Computed values

pyrochlore Lu2Ti2O7 in Fd-3m, +0.5% uniaxial strain along [001] by r²SCAN → E_strained − E_unstrained 0.281 meV per atom, uniaxial stress σ (positive in tension) 1.585 GPa
InGaPAs in R3m, -4.5% biaxial strain in the (0001) plane by rev-vdW-DF2 → E_strained − E_unstrained 44.84 meV per atom, mean biaxial stress (tension positive) -6.872 GPa
ZrNbRe2 in P4/mmm, No. 123, under +1.12% shear between [100] and [001] by PET-OMAD-S (machine-learned potential) → E_strained − E_unstrained 0.463 meV per atom, τ 0.818 GPa
CaZrIr2 in P4/mmm, No. 123, under biaxial strain of -1.5% in the (001) plane by MACE-MPA-0 (machine-learned potential) → E_strained − E_unstrained 4.881 meV per atom, mean biaxial stress (tension positive) -2.716 GPa
BaMgBiF in P4/nmm, No. 129, ε_biax = +2% in the (001) plane, all other strains zero by PET-MAD-S 1.6 (machine-learned potential) → E_strained − E_unstrained 5.901 meV per atom, mean biaxial stress (tension positive) 1.682 GPa
TiAu4 in I4/m, +0.8% biaxial strain in the (110) plane by PET-OMAD-S (machine-learned potential) → E_strained − E_unstrained 1.191 meV per atom, mean biaxial stress (tension positive) 1.449 GPa
platinum ditelluride (PtTe2) in P-3m1, No. 164, under biaxial strain of -2.4% in the (0001) plane by SevenNet-0 (machine-learned potential) → E_strained − E_unstrained 2.556 meV per atom, mean biaxial stress (tension positive) -0.484 GPa
Al2WO6 in P-31m, No. 162, under biaxial strain of -2.4% in the (0001) plane by r2SCAN+D3(BJ)-ATM → E_strained − E_unstrained 17.67 meV per atom, mean biaxial stress (tension positive) -13.10 GPa
GaAl5P5As in Cm, No. 8, under biaxial strain of +1% in the (001) plane by r2SCAN+D3(BJ) → E_strained − E_unstrained 2.443 meV per atom, mean biaxial stress (tension positive) 1.878 GPa
cesium sodium iron chloride double perovskite, under +2.25% shear between [001] and [110] by MACE-MPA-0 (machine-learned potential) → E_strained − E_unstrained 0.400 meV per atom, τ 0.198 GPa
Cd5SSeTe3 in R3m, No. 160, +1.6% [0001] uniaxial strain by optB88-vdW → E_strained − E_unstrained 1.155 meV per atom, uniaxial stress σ (positive in tension) 0.797 GPa
zinc telluride (ZnTe) in P6422, No. 181, under +6.75% shear between [0001] and [1-100] by r²SCAN → E_strained − E_unstrained 11.67 meV per atom, τ 2.125 GPa
LiCdInSe3 in Cm, +1.2% biaxial strain in the (001) plane by MACE-MPA-0 (machine-learned potential) → E_strained − E_unstrained 1.235 meV per atom, mean biaxial stress (tension positive) 0.586 GPa
Al2B4N3P3 in C222, No. 21, +3% [100] uniaxial strain by GGA-PBEsol → E_strained − E_unstrained 9.718 meV per atom, uniaxial stress σ (positive in tension) 10.50 GPa
Ca2NI in P63/mmc, No. 194, under biaxial strain of +2% in the (10-10) plane by mBEEF → E_strained − E_unstrained 5.832 meV per atom, mean biaxial stress (tension positive) 1.978 GPa
gallium(III) antimonide-I, ε_biax = +3% in the (110) plane, all other strains zero by PET-OMat-S+D3(BJ) (machine-learned potential) → E_strained − E_unstrained 18.73 meV per atom, mean biaxial stress (tension positive) 3.217 GPa
ilmenite-type LiNbO3 in R-3, +4.5% shear strain between [1-100] and [11-20] by PET-OMat-S (machine-learned potential) → E_strained − E_unstrained 3.603 meV per atom, τ 2.196 GPa
aluminium nitride (AlN) in P42/mnm, No. 136, -1.5% [110] uniaxial strain by GGA-PBEsol → E_strained − E_unstrained 2.236 meV per atom, uniaxial stress σ (positive in tension) -4.314 GPa
calcium wolframate (CaWO4) in I41/a, No. 88, ε_biax = +1.5% in the (001) plane, all other strains zero by r²SCAN → E_strained − E_unstrained 3.719 meV per atom, mean biaxial stress (tension positive) 2.915 GPa
SnTe in R-3m, +1.5% biaxial strain in the (0001) plane, other dimensions held by rVV10 → E_strained − E_unstrained 3.986 meV per atom, mean biaxial stress (tension positive) 1.179 GPa
10H-ZnS in P63mc, -0.8% biaxial strain in the (0001) plane by LDA → E_strained − E_unstrained 1.300 meV per atom, mean biaxial stress (tension positive) -1.404 GPa
A15 V3Sn, -1% [110] uniaxial strain by PET-MAD-S 1.6 (machine-learned potential) → E_strained − E_unstrained 0.638 meV per atom, uniaxial stress σ (positive in tension) -1.310 GPa
α-titanium, under +4.5% shear between [11-20] and [1-100] by MEAM (force field) → E_strained − E_unstrained 5.029 meV per atom, τ 2.062 GPa
Sc2PbTiO6 in R3, No. 146, under biaxial strain of +1.2% in the (0001) plane by GGA-PBEsol → E_strained − E_unstrained 3.404 meV per atom, mean biaxial stress (tension positive) 3.683 GPa
BiIn2SbTe6 in Cm, No. 8, under +2.25% shear between [100] and [010] by HSE06+D3(BJ) → E_strained − E_unstrained 0.712 meV per atom, τ 0.331 GPa
Al6P3AsSb2 in P3m1, -0.5% uniaxial strain along [0001] by revTPSS → E_strained − E_unstrained 0.257 meV per atom, uniaxial stress σ (positive in tension) -0.664 GPa
β-cristobalite silicon(IV) oxide in I-42d, No. 122, under biaxial strain of -0.8% in the (001) plane by BKS (force field) → E_strained − E_unstrained 0.274 meV per atom, mean biaxial stress (tension positive) -0.224 GPa
rhombohedral potassium metaniobate, +1.5% [11-20] uniaxial strain by PET-MAD-S 1.6 (machine-learned potential) → E_strained − E_unstrained 0.554 meV per atom, uniaxial stress σ (positive in tension) 1.096 GPa
tantalum(III) nitride (TaN) in I41md, No. 109, under biaxial strain of +1.6% in the (001) plane by SevenNet-l3i5 (machine-learned potential) → E_strained − E_unstrained 12.49 meV per atom, mean biaxial stress (tension positive) 11.24 GPa
Zn5S2Se2Te in R3m, No. 160, under biaxial strain of +3% in the (10-10) plane by LDA → E_strained − E_unstrained 14.65 meV per atom, mean biaxial stress (tension positive) 3.537 GPa
β-beryllium monoxide, under biaxial strain of -1% in the (110) plane by Tersoff (force field) → E_strained − E_unstrained 2.665 meV per atom, mean biaxial stress (tension positive) -5.067 GPa
MnGaGe in P4/nmm, No. 129, under +1.5% shear between [110] and [001] by PET-OMat-S (machine-learned potential) → E_strained − E_unstrained 0.650 meV per atom, τ 0.905 GPa